Calculations on In_4 on H-terminated Si(100)-(2×1), one H per dimer atom (no reaction with the surface) with r²SCAN+rVV10 (remark: this method missed its lab check; rests on an intact structure that is metastable against reacting with the surface; the flat form isn't level) yield an energy of the heaped or upright form less the flat-lying form of 0.23 eV.

With ωB97M-V/C-PCM//B3LYP-D4, we obtain for the aqueous cleavage of the Si-N bond of Si(NH2)3-NHSi(CH3)3 (a cluster model of SiCN) by F⁻ (3 further explicit waters, etchant at 1 mol/L, associative path) (remark: this method missed its lab check) a ΔG(separated reactants → product complex) at 25 °C of 22.6 kJ/mol.

With DFT-PBEsol, we obtain for a supported cluster of 5 tin atoms on bare β-Mo2N(001) (putative global minimum, unreacted with the surface) (remark: the same calculation in r2SCAN+rVV10 missed its lab check; the program warned about an electronic state) an Eb/n relative to isolated gas-phase atoms (positive = bound) of 4.50 eV.

With HSE06 band edges on the r²SCAN+rVV10 line-up, we obtain for a tetragonal P4mm PbTiO3(001) ferroelectric capacitor with Pt(001) electrodes under short-circuit boundary conditions (9 cation planes thick, ending in PbO, fcc Pt strained to fit the film, abrupt single-domain model) (remark: this method missed its lab check; the film is so thin that its interfaces distort its middle) an electron SBH at the interface on the tail side of the polarization vector of 1.72 eV, an n-type Schottky barrier with polarisation pointing towards the interface of 1.46 eV, a p-type Schottky barrier with polarisation pointing away from the interface of 1.19 eV and a hole Schottky barrier height with polarization pointing toward the interface of 1.46 eV.

Calculations on (CH3)3CN adsorbed on Si-terminated tetragonal MoSi2(112) (slab area 1.24 × 10⁻¹⁴ cm² per cell) with r²SCAN+rVV10//rev-vdW-DF2 (remark: not checked against measurements; the surface itself rearranges; a forced packing, past saturation) yield an average formation energy per adsorbate at a coverage of 4.8 nm⁻², relative to gas-phase CH4, NH3 and H2 of 3.52 eV.

Calculations on Zn-V co-doped h-BN-like AlN (25% Zn, 12.5% V of cation sites), constrained to be planar (unstressed, disorder represented by a single Al30Zn12V6N48 quasirandom cell) with DFT-r2SCAN (remark: not checked against measurements) yield a unit-cell dimension a of 3.315 Å and a lattice constant c of 4.322 Å.

With G0W0 from r²SCAN + r²SCAN relaxation energies, we obtain for an interstitial phosphorus atom in low quartz (silicon(IV) oxide) (remark: a lower state may be missing; an unsure finite-size correction; the host's gap may be too narrow; not converged with the cell's size; not checked against measurements) a (3+/2+) CTL above the VBM of 2.82 eV and a (2+/1+) CTL above the VBM of 3.62 eV.

Calculations on the elementary step Ru(CH2CHCHCH2)* + * → Ru(CH2CHCHCH)* + H* on Ru(10-11) with optB88-vdW//rev-vdW-DF2 (remark: this method puts whole depositions too far uphill) yield a ΔE of reaction with adsorbates at infinite separation of -0.19 eV.

Calculations on a surface Ru atom (bonded to 6 Al and 4 Ru, and to O and Mo of the adsorbate; 0.1 Å below the adsorbate-free surface's top heavy atom) beside reacted MoO2Cl2 (split into Cl2MoO (on Al and Ru) and O (on Al and Ru)) on bare RuAl(110) (coverage 1.00 per nm²) with r²SCAN on r²SCAN+rVV10 geometries (remark: other products may be lower) yield a Bader charge on Ru in the ground state of -1.22 e and a Bader charge of Ru with the core hole (hole charge included) of -1.25 e.

Calculations on an O atom (bonded to 4 In; 2.99 Å from the defect) at an O vacancy (charge +2; the missing O was bonded to 3 In and 1 Zn; nearest metals Zn at 2.3 Å, In at 2.3 Å, In at 2.4 Å, In at 2.7 Å and Zn at 3.1 Å) in amorphous In-Ga-Zn oxide (In:Ga:Zn = 10:1:1) with LAK on r²SCAN geometries (remark: such values missed their lab check; a learned potential made the glass) yield a ¹⁷O quadrupole coupling C_Q (eQV_zz/h) of 2.83 MHz.

Calculations on a Ga atom (bonded to 4 O; 3.61 Å from the defect) at an O vacancy (charge +2; the missing O was bonded to 1 In, 1 Ga and 2 Zn; nearest metals Ga at 2.2 Å, In at 2.4 Å, Zn at 2.7 Å, Zn at 2.9 Å and Ga at 3.3 Å) in InGaZnO4 quenched into the amorphous state at 270 K ps⁻¹ with HSE06 on r²SCAN geometries (remark: such values missed their lab check; a learned potential made the glass) yield a C_Q(⁷¹Ga) of 7.7 MHz.

With RPBE-D3//r²SCAN+rVV10, we obtain for SiMe2Cl2 adsorbed on hydroxylated anatase TiO2(001), with 4.7 terminal OH per nm² (coverage 0.78 per nm², intact) (remark: not checked against measurements; the real surface's reconstruction is left out) a ΔE_ads (negative means binding) of -0.35 eV.

With r²SCAN on r²SCAN+rVV10 geometries, we obtain for one CO2 molecule in hydrogenated amorphous silicon, with 10% H (modelled as H12Si108) (at one cell's lowest site, centred 2.53 Å from the nearest atom of the undisturbed glass, closest contact O to H 2.52 Å) (remark: not checked against measurements; a learned potential made the glass; for the intact gas, which may also react with the glass) a solution energy (relative to the free gas, negative if bound) of 0.02 eV.

Calculations on an isolated neutral N–Kr atom pair (lowest-energy electronic state found) with scalar-relativistic r²SCAN yield an energy separation of the two lowest-lying electronic configurations found at an internuclear distance of 0.2 Å of 0.62 eV, an energy separation of the two lowest-lying electronic configurations found at an internuclear distance of 0.25 Å of 0.66 eV, an energy separation of the two lowest-lying electronic configurations found at an internuclear distance of 0.3 Å of 0.01 eV, an energy separation of the two lowest-lying electronic configurations found at an internuclear distance of 0.35 Å of 0.17 eV, an energy separation of the two lowest-lying electronic configurations found at an internuclear distance of 0.4 Å of 0.74 eV and an energy separation of the two lowest-lying electronic configurations found at an internuclear distance of 1.8 Å of 0.80 eV.

Calculations on ion-pair production in the gas phase (e + FeI(CO)3 → Fe(CO)3⁺ + I⁻ + e) with ωB97M-V//ωB97X-D3(BJ) (remark: not checked against measurements; far from the other functionals; a ground state's spin is unsure) yield a reaction threshold energy from thermochemistry at 0 K of 6.19 eV.

With PBEsol ΔSCF on HSE06 geometries, we obtain for an O atom (bonded to 2 Si at 1.61 to 1.70 Å with an angle of 160°; 1.7 Å from the defect's centre; at the Si/SiO2 interface at the channel's lower face) at a Si dangling bond (backed by two Si and one O) (charge -1; 0.1 Å into the Si from the Si/SiO2 interface at the channel's lower face) in a stack of Si(001)/SiO2/HfO2 stack (remark: atoms' shifts narrowly missed their lab check; one small model of the interface) an O 1s XPS peak shift on the binding-energy scale, measured from the mean position inside the defect-free amorphous SiO2 covering the top of the channel of -2.05 eV, an initial-state part of the O 1s shift (relative to the mean line inside the amorphous SiO2 on the channel's upper face without the defect) of -0.84 eV and a final-state (screening) part of the O 1s shift (relative to the mean line inside the amorphous SiO2 on the channel's upper face without the defect) of -1.21 eV.